First-principles data

In$_{11}$Se$_{52}$Sn$_7$Te$_{30}$ glass / r²SCAN+rVV10 (remark: a learned potential made the glass) / density ρ 5.311 g/cm3 / Young modulus 22.8 GPa / ⟨CN⟩ 2.74 / bond length averaged over all bonds 2.660 Å / formation energy -0.167 eV per atom
Nb$_{0.5}$Zr$_{0.45}$Hf$_{0.05}$O$_{2.25}$ glass / r²SCAN+rVV10 (remark: a learned potential made the glass) / density ρ 5.263 g/cm3 / Young modulus 110 GPa / cation coordination number (mean) 6.26 / bond length averaged over all bonds 2.066 Å / formation energy -3.23 eV per atom
amorphous Si17Te50S33 / r²SCAN+rVV10 (remark: a learned potential made the glass) / density ρ 4.014 g/cm3 / Young modulus 15.7 GPa / ⟨CN⟩ 2.43 / bond length averaged over all bonds 2.441 Å / formation energy -0.241 eV per atom
Ge$_{28}$Se$_{24}$Te$_{48}$ glass / r²SCAN+rVV10 (remark: a learned potential made the glass) / density ρ 5.023 g/cm3 / Young modulus 19.1 GPa / ⟨CN⟩ 2.60 / bond length averaged over all bonds 2.570 Å / formation energy -0.0326 eV per atom
glassy B$_{10}$Co$_{18}$Fe$_{72}$ / r2SCAN meta-GGA (remark: a learned potential made the glass) / density ρ 7.687 g/cm3 / ⟨CN⟩ 12.4 / bond length averaged over all bonds 2.528 Å / formation energy 0.0683 eV per atom
45.5Ta2O5-36.4La2O3-18.2HfO2 glass (mol%) / r²SCAN+rVV10 (remark: a learned potential made the glass) / density ρ 7.361 g/cm3 / Young modulus 89.2 GPa / cation coordination number (mean) 6.37 / bond length averaged over all bonds 2.226 Å / formation energy -3.42 eV per atom
amorphous Si78B12Al10 oxynitride with 20% N / r²SCAN+rVV10 (remark: a learned potential made the glass) / density ρ 2.370 g/cm3 / Young modulus 88.6 GPa / cation coordination number (mean) 3.85 / bond length averaged over all bonds 1.638 Å / formation energy -2.48 eV per atom
amorphous Si50K26Na18Mg6 oxide / r²SCAN+rVV10 (remark: a learned potential made the glass) / density ρ 2.410 g/cm3 / Young modulus 45.1 GPa / cation coordination number (mean) 4.93 / bond length averaged over all bonds 2.230 Å / formation energy -2.74 eV per atom
amorphous Fe83P17 / r2SCAN meta-GGA (remark: a learned potential made the glass) / density ρ 7.198 g/cm3 / ⟨CN⟩ 12.4 / bond length averaged over all bonds 2.573 Å / formation energy -0.0738 eV per atom
Si$_{0.55}$Y$_{0.36}$Al$_{0.09}$O$_{1.775}$ glass / a learned potential / density ρ 3.402 g/cm3 / number of atoms per unit volume 72.64 atoms/nm³ / mean coordination number (CN) of cations 4.931
As$_{42}$Te$_{58}$ glass / r²SCAN+rVV10 (remark: a learned potential made the glass) / density ρ 5.409 g/cm3 / Young modulus 19.6 GPa / ⟨CN⟩ 2.51 / formation energy 0.118 eV per atom
Si$_{0.62}$B$_{0.33}$P$_{0.05}$O$_{1.86}$ glass / r²SCAN+rVV10 (remark: a learned potential made the glass) / density ρ 2.121 g/cm3 / Young modulus 48.7 GPa / cation coordination number (mean) 3.68 / bond length averaged over all bonds 1.547 Å / formation energy -2.79 eV per atom
glassy B$_{13}$Co$_5$Fe$_{82}$ / r2SCAN meta-GGA (remark: a learned potential made the glass) / density ρ 7.511 g/cm3 / ⟨CN⟩ 12.4 / bond length averaged over all bonds 2.513 Å / formation energy 0.0684 eV per atom
As$_6$In$_9$Se$_{49}$Si$_{36}$ glass / r²SCAN+rVV10 (remark: a learned potential made the glass) / density ρ 3.764 g/cm3 / Young modulus 24.6 GPa / ⟨CN⟩ 2.90 / bond length averaged over all bonds 2.389 Å / formation energy -0.297 eV per atom
amorphous Al40.5Si36.5Mg15Y8 oxide / a learned potential / density ρ 2.849 g/cm3 / number of atoms per unit volume 77.64 atoms/nm³ / mean coordination number (CN) of cations 4.446
amorphous Ti81Pb19 oxide / r²SCAN+rVV10 (remark: a learned potential made the glass) / density ρ 5.048 g/cm3 / Young modulus 95.6 GPa / cation coordination number (mean) 5.80 / bond length averaged over all bonds 2.081 Å / formation energy -3.04 eV per atom
Sb$_{35}$Se$_{38}$Te$_{27}$ glass / r²SCAN+rVV10 (remark: a learned potential made the glass) / density ρ 5.508 g/cm3 / Young modulus 19.7 GPa / bond length averaged over all bonds 2.740 Å / formation energy -0.104 eV per atom
La$_{0.5}$Hf$_{0.36}$Bi$_{0.14}$O$_{1.68}$ glass / r²SCAN+rVV10 (remark: a learned potential made the glass) / density ρ 7.573 g/cm3 / Young modulus 88.1 GPa / cation coordination number (mean) 6.29 / bond length averaged over all bonds 2.323 Å / formation energy -3.44 eV per atom
amorphous Ge30Se50Te20 / r²SCAN+rVV10 (remark: a learned potential made the glass) / density ρ 4.541 g/cm3 / Young modulus 17.4 GPa / ⟨CN⟩ 2.61 / bond length averaged over all bonds 2.455 Å / formation energy -0.131 eV per atom
Si$_{0.78}$B$_{0.22}$O$_x$N$_y$ glass (N/(N+O) = 0.16) / r²SCAN+rVV10 (remark: a learned potential made the glass) / density ρ 2.331 g/cm3 / Young modulus 84.3 GPa / cation coordination number (mean) 3.75 / bond length averaged over all bonds 1.599 Å / formation energy -2.52 eV per atom
Ag$_{0.1}$Sb$_{0.4}$Se$_{0.5}$ glass / r²SCAN+rVV10 (remark: a learned potential made the glass) / density ρ 5.675 g/cm3 / Young modulus 24.6 GPa / ⟨CN⟩ 3.13 / bond length averaged over all bonds 2.702 Å / formation energy -0.130 eV per atom
amorphous Co80P20 / r2SCAN meta-GGA (remark: a learned potential made the glass) / density ρ 8.122 g/cm3 / ⟨CN⟩ 12.0 / bond length averaged over all bonds 2.483 Å / formation energy -0.0968 eV per atom
Zn$_{0.55}$Si$_{0.3}$In$_{0.15}$O$_{1.375}$ glass / r²SCAN+rVV10 (remark: a learned potential made the glass) / density ρ 4.662 g/cm3 / Young modulus 86.8 GPa / cation coordination number (mean) 4.35 / bond length averaged over all bonds 1.917 Å / formation energy -2.14 eV per atom
Si$_{0.55}$Al$_{0.27}$Y$_{0.18}$O$_{1.775}$ glass / a learned potential / density ρ 2.898 g/cm3 / number of atoms per unit volume 72.13 atoms/nm³ / mean coordination number (CN) of cations 4.495